- ordered Sn0.5Ge0.5Se0.5Te0.5(010) surface (R3m), 8.4 Å film: PBEsol E_vac − E_CBM 4.11 eV
- rock-salt strontium sulphide(110) surface, 8.5 Å film: r2SCAN E_vac − E_CBM 1.59 eV
- PbCdSTe(11-20) surface (R3m), 8.5 Å film: PBEsol E_vac − E_CBM 3.57 eV
- trirutile-type MgBi2O6(100) surface, 9.7 Å film: r2SCAN E_vac − E_CBM 7.20 eV
- lutetium mononitride (LuN), thin (001)-oriented layer, about 10 Å thick, with Sc for the outermost Lu: PW91 E_vac − E_CBM 3.64 eV
- Hg6Si2O7, Zn substituting for Hg (site 2 of 2) in a sheet, 16.7% Zn: PBE+D3(BJ) E_vac − E_CBM 3.49 eV
- SiO2, (0001) film, about 9 Å thick, with S for the outermost O: PBEsol E_vac − E_CBM 4.25 eV
- silicon disulfide (SiS2), thin (110)-oriented layer, about 14 Å thick: PBE E_vac − E_CBM 4.29 eV
- CdI2-type hafnium disulphide, 2D sheet, 1 layer: r2SCAN E_vac − E_CBM 5.06 eV
- Li4NH, (001) film, about 10 Å thick: WC E_vac − E_CBM 1.36 eV
- Pb2ZrTiO6 (Amm2), (010) surface, 16.0 Å film: BLYP E_vac − E_CBM 2.56 eV
- magnesium phosphide (Mg3P2) (P-3m1), (11-20) slab, 12.4 Å film: vdW-DF-cx E_vac − E_CBM 3.11 eV
- Pb5S2Se3 (C2/m), (110) surface, 16.4 Å film: LDA E_vac − E_CBM 3.92 eV
- GaAl4P5 (I-4), (100) surface, 4.4 Å film: r2SCAN E_vac − E_CBM 5.06 eV
- AlGa2As3(11-20) surface (P3m1), 8.0 Å film: r2SCAN E_vac − E_CBM 3.99 eV
- ordered InP0.6As0.4(010) surface (Cm), 8.6 Å film: PBE E_vac − E_CBM 4.07 eV
- Al2NP(11-20) surface (P3m1), 5.2 Å film: SCAN E_vac − E_CBM 3.81 eV
- orthorhombic ZnSiN2 (Pna21), (100) surface, 5.3 Å film: PBE E_vac − E_CBM 3.31 eV
- AsSbI6 (R3), 2D sheet, 2 layers: PBE+D3(BJ) E_vac − E_CBM 3.97 eV
- WMoSe3S, sheet: PBE (remark: doubtful) E_vac − E_CBM 3.52 eV
- gallium(II) sulfide (GaS) (R-3m), 2D sheet, 2 layers: r2SCAN+D3(BJ) E_vac − E_CBM 3.63 eV
- c-boron nitride(110) surface, 19.1 Å film: HSE06@PBE E_vac − E_CBM 3.60 eV [observed: BN (cubic, F-43m): electron affinity = -0.3 eV]
- titania-II(010) surface (Pbcn), 10.9 Å film: LDA E_vac − E_CBM 4.82 eV [observed: TiO2 (phase not stated): electron affinity = 3.9 eV]
- SnGePCl (Pmn21), 2D sheet, 1 layer: rev-vdW-DF2 E_vac − E_CBM 4.63 eV
- magnesium tin nitride (MgSnN2) (R3m), (11-20) slab, 5.1 Å film: r2SCAN+rVV10 E_vac − E_CBM 4.78 eV
- tetragonal yttrium oxyfluoride(100) surface (P4/nmm), 9.5 Å film: r2SCAN E_vac − E_CBM 0.87 eV
- scheelite-type PbWO4 (I41/a), (001) surface, 9.0 Å film: PBEsol E_vac − E_CBM 3.94 eV
- tetragonal perovskite strontium hafnate(100) surface, 5.8 Å film: r2SCAN E_vac − E_CBM 1.40 eV
- SnPb2Mg3Se6 (C2/m), (010) surface, 18.5 Å film: PBE0@PBE E_vac − E_CBM 3.13 eV
- YScInN3, thin (110)-oriented layer, about 10 Å thick, with Ga for the outermost Y: PBE E_vac − E_CBM 4.12 eV
- GeSb2Se4, neutral Se_Ge center in a sheet, 28-atom cell: optB88-vdW (remark: doubtful) E_vac − E_CBM 4.67 eV
- rutile-type zirconium oxide(100) surface (P42/mnm), 12.3 Å film: LDA E_vac − E_CBM 4.29 eV [observed: ZrO2 (phase not stated): electron affinity = 2.4 eV]